First-principles data

Crystal  Symmetry  System  Functional  Remark  net magnetization [Bohr magnetons per atom]
Ni2SiO4  Fd-3m  -1.6% biaxial strain in the (110) plane  TASK  -  0.57
Ir2CoNi intermetallic  C2/m, #12  -  HSE06 hybrid DFT  -  1.08
TiAs  P-6m2  -3% biaxial strain in the (0001) plane, other dimensions held  HSE12s  -  0.45
CoPd7 intermetallic  Fm-3m, #225  -  DFT (PBEsol)  doubtful  0.50
EuMn2Sb2 (europium manganese antimonide)  P-3m1, #164  -  r²SCAN+SOC  not the ground state  3.09
Ti3Au2Pb intermetallic  P4/mmm, #123  -  HSE06 hybrid DFT  -  0.63
τ-MnAl  P4/mmm  -0.5% uniaxial strain along [100]  r2SCAN meta-GGA  -  1.36
SrMn2P2  P-3m1  on the lattice of CaMn2P2  MVS  -  1.01